Crystal  Space group  System  Method  Result  measured
Ba2ScO3F  P4/nmm  -2.4% uniaxial strain along [001], other dimensions held  r2SCAN meta-GGA  calculated smallest direct gap 4.248 eV  -
MgIn₂SnO₆  No. 146  +1% uniaxial strain along [1-100], other dimensions held  OFR2  calculated smallest direct gap 1.920 eV  -
Al5AsSb4  R3m  at 1.5 GPa  DFT (PBEsol)  calculated smallest direct gap 0.476 eV  -
HfZrTiS6  Cm  +2.4% uniaxial strain along [010]  r2SCAN+D3(BJ)  calculated smallest direct gap 0.752 eV  -
Sc₂S₂O₆ClF  No. 6  on the lattice of Sc2Se2O6ClF  HSE06 hybrid DFT  calculated smallest direct gap 5.299 eV  -
Sc₅Ga₃N₈  No. 166  -  r2SCAN0  calculated smallest direct gap 3.802 eV  -
TiSi3C4  Pmm2  +0.5% biaxial strain in the (001) plane  DFT-LDA  calculated smallest direct gap 1.485 eV  -
Sb₄Se₄BrCl₃  No. 156  -3.6% uniaxial strain along [1-100], other dimensions held  HSE06+D3(BJ)  calculated smallest direct gap 1.403 eV  -
SbAlO₂S  No. 99  -  HISS  calculated smallest direct gap 3.805 eV; hole mass (harmonic mean over directions) 0.455 m_e  -
BaSr₃Mg₂As₄  No. 8  -  HSE06 hybrid DFT  calculated smallest direct gap 1.692 eV  -
anatase (titanium dioxide)  -  -2% biaxial strain in the (100) plane  vdW-DF2  calculated smallest direct gap 2.445 eV  unstrained TiO2 (anatase, I41/amd): smallest direct gap 3.5 eV
Cd4STe3  Cm  -  sX-LDA  calculated smallest direct gap 0.890 eV  -